Calculated properties

crystal & symmetry & case & observed & theory & remark & calculated bandgap energy [eV] \\
\hline
15R-carborundum & - & external pressure of 10 GPa & SiC (15R, R3m) at ambient pressure: band gap = 3.0 eV (indirect) & HSE06 & - & 2.86 \\
magnesium telluride (MgTe) & R3m, No. 160 & external pressure of 1 GPa & MgTe (phase not stated) at ambient pressure: band gap = 3.49 eV & LDA & - & 2.52 \\
TaWMo4 & Cmmm, No. 65 & -3% equibiaxial strain in (010), other strain components zero & - & r2SCAN & - & 0.00 \\
Rb2AuCuSe2 & C2/m, No. 12 & uniaxial strain ∥ [001]: +2%, transverse dimensions constant & - & LDA & - & 1.33 \\
Ca6PtAg & Amm2, No. 38 & +0.75% strain applied along the [010] axis & - & PBEsol & - & 0.00 \\
ordered CdSn0.5Ge0.5P2 & I-4, No. 82 & (100) biaxial strain, ε = +3.6% & - & DD-RSH-CAM+SOC & - & 0.95 \\
In2GaAsP2 & I-4m2, No. 119 & - & - & PBE0 & doubtful: the cell isn't fully relaxed & 1.82 \\
La2Ir2Ag & Immm, No. 71 & at the lattice parameters of La2Ir2Cu & - & PBEsol & - & 0.00 \\
ReSeTe & P3m1, No. 156 & - & - & LDA & - & 0.00 \\
Mo2WB2 & P4/mbm, No. 127 & - & - & HSE06 & - & 0.00 \\
MgGa3O & Pm-3m, No. 221 & - & - & LDA & - & 0.00 \\
ordered MoS0.25Se1.25Te0.5 & Pm, No. 6 & - & - & HISS & - & 1.18 \\
Zn3Al & Cmmm, No. 65 & - & - & LDA (VWN) & - & 0.00 \\
Zn3Ge & Pm-3m & on the lattice of Cu3Ge & - & HSE06 & - & 0.00 \\
LaCu5F8 & I-4m2, No. 119 & - & - & PBEsol & - & 0.76 \\
ordered In0.5Al0.5P0.5Sb0.5 & P3m1, No. 156 & at the lattice parameters of InAlAsSb & - & HSE06 & - & 0.54 \\
defect chalcopyrite HgAl2Se4 & I-4 & - & - & HSE06 & - & 2.46 \\
HfSe2Br2 & C2/m & - & - & r2SCAN+D3(BJ)-ATM & - & 1.42 \\
ScHf3C2S2 & P3m1, No. 156 & - & - & HSE06 & - & 0.00 \\
Pb4SnSTe4 & R-3m, No. 166 & (10-10) biaxial strain, ε = -1% & - & HSE06 & - & 0.72 \\
CaBi2SnO6 & R3, No. 146 & -0.5% strain applied along the [11-20] axis & - & HSE06 & - & 4.32 \\
ordered Sn0.5Si0.5O2 & Cmmm, No. 65 & +3% [001]/[010] shear strain & - & r2SCAN & - & 2.98 \\
Mo2TiTe6 & R-3, No. 148 & at the lattice parameters of Hf2TiTe6 & - & LDA+SOC & - & 0.00 \\
Cs2Na2Mg4SbAs3 & I4mm & -3.6% biaxial strain in the (001) plane, other dimensions held & - & B1WC & - & 1.62 \\